Simulation summary

silanol-terminated SiO2 (α-cristobalite, (101) face) with 4.9 single ≡Si–OH sites per nm², surface O atom (bonded to Si, and to Hf of the adsorbate; 0.2 Å above the adsorbate-free surface's top heavy atom) beside reacted Hf(NEt2)4 (turned into C16H41HfN4 (with H from the slab, on O)), 0.61 nm⁻² coverage; r²SCAN on r²SCAN+rVV10 geometries (remark: other products may be lower); Bader charge of O (ground state): -1.53 e; Bader charge of O (with the core hole, counting its charge): -0.86 e
hydroxylated hexagonal La2O3(0001), with 10.0 OH per nm², surface O atom (bonded to 4 La; 2.4 Å below the surface's top heavy atom; one of 5 alike); r²SCAN on r²SCAN+rVV10 geometries (remark: one of several forms of this termination; the surface is metastable, as it has a lower form; a little less sure, as it converged slowly); Bader charge of O (with the core hole, counting its charge): -0.84 e
amorphous Al2O3 with 7.2 OH per nm², surface O atom (bonded to Cl of the adsorbate; accepting an H bond from O; 0.3 Å below the adsorbate-free surface's top heavy atom) beside reacted ClF3 (split into ClFO (with O from the slab, with no bond to the surface) and 2 × F (on Al)), coverage 0.90 per nm²; r²SCAN on r²SCAN+rVV10 geometries (remark: one small patch, and a learned potential made the glass; the surface is metastable, as it has a lower form; other products may be lower); Bader charge of O (ground state): -0.83 e
monoclinic HfO2(010) between Pt(111) electrodes, O atom (bonded to 4 Hf at 2.07 to 2.33 Å; 4.1 Å into the monoclinic HfO2(010) from the electrode's outer plane) in a stack; r²SCAN (remark: one small model of the interface); Bader charge of O (ground state): -1.39 e; gain of electrons on the atom with a core hole (in the bands within about 1 eV of the Fermi level): 0.00
bare monoclinic-phase HfO2 (-111) substrate, surface O atom (bonded to 4 Hf; 2.2 Å below the surface's top heavy atom; one of 6 alike); r²SCAN on r²SCAN+rVV10 geometries; Bader charge of O (ground state): -1.36 e; Bader charge of O (with the core hole, counting its charge): -0.83 e; range of the initial-state O 1s shifts over the like atoms (highest less lowest): 0.34 eV
indium gallium zinc oxide InGaZnO4 (P2/m, #10), lithium–vacancy defect pair (Li_Zn–V_O), Ga and Zn ordered in rows, charge -1, on the O site with 1 Zn at 1.98 Å and 3 In at 2.15 to 2.17 Å, atom: O with 2 Ga at 1.86 to 2.10 Å, 1 Li at 1.92 Å and 1 Zn at 1.95 Å, 1.9 Å from the defect; r²SCAN (remark: the vacancy's electrons may be shared out unevenly); Bader charge of O (ground state): -1.34 e; change in the Bader charge of O (from the perfect crystal): -0.04 e
amorphous HfO2 film with TiN(001) top and bottom electrodes and 5.2 × 10¹⁴ cm⁻² of extra oxygen, O atom (bonded to 3 Hf at 2.01 to 2.29 Å; 4.2 Å into the amorphous HfO2 from the electrode's outer plane) in a stack; r²SCAN (remark: one small model of the interface; the stack has a lower, rebuilt form); Bader charge of O (ground state): -1.32 e; gain of electrons on the atom with a core hole (in the bands within about 1 eV of the Fermi level): 0.00
(2×2) phase of fcc-site O on Ir(111) at 1/4 ML coverage, surface O atom (bonded to Ir, and to C and Al of the adsorbate; 0.9 Å above the adsorbate-free surface's top heavy atom) beside reacted AlHMe2 (split into CH3Al (on Ir and O), H (on Ir) and CH3 (on O)), 0.98 nm⁻² coverage; r²SCAN on r²SCAN+rVV10 geometries (remark: other products may be lower); Bader charge of O (ground state): -1.27 e; Bader charge of O (with the core hole, counting its charge): -0.79 e
TiN(100) (clean surface), O atom (bonded to O, and to Ti of the surface; one of 2 alike) of intact adsorbed O3, 0.86 nm⁻² coverage; r²SCAN on r²SCAN+rVV10 geometries (remark: at best metastable, as a reacted form is lower); Bader charge of O (ground state): -0.59 e; Bader charge of O (with the core hole, counting its charge): -0.41 e; adsorbate's gain of Bader electrons with the core hole (which overstates the charge transfer): 0.75
hydroxylated m-ZrO2(-111) at a bridging OH coverage of 4.5 nm⁻², O atom (bonded to C, and to Zr of the surface) of intact adsorbed acetic acid, 0.75 nm⁻² coverage; r²SCAN on r²SCAN+rVV10 geometries (remark: at best metastable, as a reacted form is lower; a bond of the surface opens); Bader charge of O (ground state): -1.27 e; Bader charge of O (with the core hole, counting its charge): -0.73 e; adsorbate's gain of Bader electrons with the core hole (which overstates the charge transfer): 0.15
adsorbate-free W (110) facet, O atom (bonded to C, and to W of the surface) of intact adsorbed CO, 0.88 nm⁻² coverage; r²SCAN on r²SCAN+rVV10 geometries; Bader charge of O (ground state): -1.17 e; Bader charge of O (with the core hole, counting its charge): -0.77 e; adsorbate's gain of Bader electrons with the core hole (which overstates the charge transfer): 0.86
GaN(10-10) (clean surface), O atom (bonded to C, and to Ga of the surface) of intact adsorbed acetic acid, 1.01 nm⁻² coverage; r²SCAN on r²SCAN+rVV10 geometries (remark: at best metastable, as a reacted form is lower); Bader charge of O (ground state): -1.18 e; Bader charge of O (with the core hole, counting its charge): -0.69 e; adsorbate's gain of Bader electrons with the core hole (which overstates the charge transfer): 0.38
TiSi2(001) (Strukturbericht C54, clean surface), O atom (bonded to 2 Si and Ti of the surface) of reacted O3 (split into 3 × O (on Si and Ti)), 0.64 nm⁻² coverage; r²SCAN on r²SCAN+rVV10 geometries (remark: the thin slab distorts; the surface is metastable, as it has a lower form; other products may be lower); Bader charge of O (ground state): -1.61 e; Bader charge of O (with the core hole, counting its charge): -0.99 e; adsorbate's gain of Bader electrons with the core hole (which overstates the charge transfer): 0.41
4H-SiC(0001) with a monolayer of OH (one on each top Si site), surface O atom (bonded to Si, and to Hf of the adsorbate; level with the adsorbate-free surface's top heavy atom) beside the adsorbed product of the step O-H* + Hf(NMe2)4 → O-Hf(NMe2)3* + HNMe2, 1.02 nm⁻² coverage; r²SCAN on r²SCAN+rVV10 geometries (remark: an idealized termination; the product may have lower forms); Bader charge of O (ground state): -1.49 e; Bader charge of O (with the core hole, counting its charge): -0.87 e
bixbyite In2O3, tungsten–oxygen defect pair (W_In–O_i), charge +1, on the In site with 6 O at 2.13 to 2.23 Å, atom: O with 1 W at 1.84 Å, 2 In at 2.20 to 2.32 Å and 2 O at 2.32 to 2.39 Å, part of the defect; r²SCAN; Bader charge of O (ground state): -1.09 e; change in the Bader charge of O (from the perfect crystal): 0.20 e
ordered Hf0.5Zr0.5O2 (Pc, #7), carbon–nitrogen defect pair (C_O–N_O), polar orthorhombic structure, (001) planes alternately occupied by hafnium and zirconium, +3 charge state, first oxygen site having 2 Hf neighbors at 2.04–2.13 Å and 1 Zr at 2.17 Å, the second having 2 Hf at 2.13–2.25 Å and 2 Zr at 2.13–2.26 Å; r²SCAN; Bader charge of O (one atom 1.8 Å from the defect's centre): -1.26 e; Bader charge of Hf (one atom 2.0 Å from the defect's centre): 2.55 e; Bader charge of Zr (one atom 2.6 Å from the defect's centre): 2.61 e; Bader charge of O (mean over 2 atoms 2.7 Å from the defect's centre): -1.33 e; Bader charge of Hf (one atom 2.8 Å from the defect's centre): 2.61 e; Bader charge of O (one atom 3.0 Å from the defect's centre): -1.32 e
wurtzite ZnO, germanium-for-zinc substitution (Ge_Zn), charge state +2; r²SCAN; Bader charge of O (mean over 4 atoms 1.8 Å from the defect's centre): -1.28 e; Bader charge of O (one atom 3.2 Å from the defect's centre): -1.27 e; Bader charge of Zn (mean over 12 atoms 3.3 Å from the defect's centre): 1.28 e
anatase TiO2 (I41/amd), Mg on Ti's site, charge 0, atom: O with 1 O at 1.51 Å and 2 Ti at 1.96 to 2.03 Å, 2.5 Å from the defect; r²SCAN (remark: metastable, as the same atoms form a lower defect); Bader charge of O (ground state): -0.66 e; change in the Bader charge of O (from the perfect crystal): 0.50 e
tetragonal rutile SnO2, antimony–vacancy defect pair (Sb_Sn–V_O), charge +1, atom: O with 2 Sn at 2.04 to 2.07 Å and 1 Sb at 2.13 Å, 2.1 Å from the defect; r²SCAN (remark: the vacancy's electrons may be shared out unevenly); Bader charge of O (ground state): -1.26 e; change in the Bader charge of O (from the perfect crystal): 0.03 e
NH2/NH-terminated β-Si3N4(0001) with 6.0 NH2 nm⁻² and 6.0 NH nm⁻², O atom (bonded to H and C; accepting an H bond from N, donating an H bond to O) of intact adsorbed hexafluoroacetylacetone (enol), 0.67 nm⁻² coverage; r²SCAN on r²SCAN+rVV10 geometries (remark: at best metastable, as a reacted form is lower); Bader charge of O (ground state): -1.24 e; Bader charge of O (with the core hole, counting its charge): -0.72 e; adsorbate's gain of Bader electrons with the core hole (which overstates the charge transfer): 0.21
Si2N2O (Cmc2_1, #36), boron–hydrogen defect pair (B_Si–H_i), charge state 0; r²SCAN; Bader charge of O (one atom 1.3 Å from the defect's centre): -1.46 e; Bader charge of N (one atom 1.6 Å from the defect's centre): -2.27 e; Bader charge of N (one atom 2.1 Å from the defect's centre): -2.27 e; Bader charge of N (one atom 2.3 Å from the defect's centre): -2.27 e; Bader charge of Si (one atom 2.7 Å from the defect's centre): 3.12 e; Bader charge of Si (one atom 2.8 Å from the defect's centre): 3.12 e
bare NiSi (010) substrate (Pnma axes, b < a, c), O atom (in C4H10AlO; bonded to C and Al, and to Si of the surface) of reacted AlMe2(OiPr) (split into C4H10AlO (on Ni and Si) and CH3 (on Si)), 0.44 nm⁻² coverage; r²SCAN on r²SCAN+rVV10 geometries (remark: the thin slab distorts; the surface is metastable, as it has a lower form; other products may be lower); Bader charge of O (ground state): -1.47 e; Bader charge of O (with the core hole, counting its charge): -0.90 e; adsorbate's gain of Bader electrons with the core hole (which overstates the charge transfer): 0.45